First-principles data

Mo((CH3)3CN)2(N(CH3)2)2 adsorbed on Mo(110) precovered with 9.1 CO per nm², 1.75 nm² cell; rev-vdW-DF2; Bader charge on the adsorbate (net) 0.48 e; adsorption-induced work function shift Δφ -1.39 eV; highest harmonic wavenumber of the adsorbate 3073 1/cm
BH2 on the Rh(111) surface at a hexafluoroacetylacetonate precoverage of 1.3 nm⁻², 1.57 nm² cell, hfac: hexafluoroacetylacetonate; rev-vdW-DF2; Bader charge on the adsorbate (net) 0.16 e; adsorption-induced work function shift Δφ -0.02 eV; highest harmonic wavenumber of the adsorbate 2498 1/cm
CH3CH(CH3)OH adsorbed on Ir(111) precovered with 1.9 (MeCp) per nm², 1.61 nm² cell; rev-vdW-DF2; Bader charge on the adsorbate (net) -0.07 e; adsorption-induced work function shift Δφ 0.10 eV; highest harmonic wavenumber of the adsorbate 3319 1/cm